Calculated properties

Fe3GaAl (R-3m), (10-11) surface, 12.5 Å film
functional: PET-OMat-S (machine-learned potential)
surface formation energy: 1.7 J m-2